Calculated properties

rev-vdW-DF2 predicts that Ni(iPr-dad) adsorbed on Ni(111) (iPr-dad: 1,4-diisopropyl-1,4-diazabutadiene) has a shortest Ni_ads–Ni_surf distance of 2.26 Å, a nearest surface Ni distance from adsorbate N of 1.90 Å, a nearest surface Ni distance from adsorbate C of 2.02 Å, a longest C–C bond in the adsorbed species of 1.53 Å, a longest Ni–N bond in the adsorbed species of 1.94 Å and a longest C–N bond in the adsorbed species of 1.50 Å.